Simulation summary

[TASK] V_O + N near the interface of a-SiO2 on a-InGaZnO4 (model 2), 2.3 Å into the amorphous InGaZnO4 from interface 1 (remark: one site in one model; a metastable level in HSE06; the glass itself may hold the carrier; a nearby site is lower; a lower state of another sort isn't counted; includes a wider rearrangement of the stack; an unsure charge correction; the same calculation in HSE06 missed its lab check): +4/+3 trap level above the valence band edge of amorphous InGaZnO4 = 1.53 eV